Simulation summary

Formula, Symmetry, Case, Method, Remark, Result
Zn6SeTe5, Pm, "neutral Te vacancy (site 4 of 5), 24-atom cell, from the pure elements", optPBE-vdW, doubtful: it includes the strain energy of another functional's geometry, energy of formation 2.80 eV
Nb6Cr7, R-3m, "(10-11) surface, 8.3 Å film", DFT-r2SCAN, -, vacuum work function 3.91 eV
SrLaAgSe₃ (100) surface, "P2₁/m, #11", 15.3 Å thick, DFT-PBEsol, -, EA 4.01 eV
MgScTi₄Co₆, "I4/mmm, #139", -, DFT-r2SCAN, -, mass density 6.197 g/cm^3; average nearest-neighbour interatomic distance 2.550 Å; a-axis lattice constant 4.239 Å; unit cell dimension c 18.32 Å; average distance between Sc and its 14 nearest neighbours 2.864 Å; average distance between Mg and its 14 nearest neighbours 2.855 Å
KLaTi₂O₆, "Imm2, #44", "N substitutional on O (site 2 of 3), substitution level 1/24", DFT-r2SCAN, -, a-axis lattice constant 5.513 Å; unit cell dimension b 7.829 Å; unit cell dimension c 5.543 Å; avg. dopant–NN distance (2 neighbors) 2.012 Å; volumetric strain based on volume per atom 0.512 %
LaCoAl (100) surface, "P2₁/c, #14", 9.4 Å thick, SCAN+rVV10, -, vacuum work function 2.75 eV
K₂Mg₂AsSb, "P4mm, #99", -, DFT-r2SCAN, -, computed bandgap 1.59 eV
Ag₂GaSnSe₄, "I4̄, #82", "neutral Ga antisite on the Sn site, relative to the pure elements, supercell of 40 atoms", TM, doubtful: it includes the strain energy of another functional's geometry, energy of formation -0.93 eV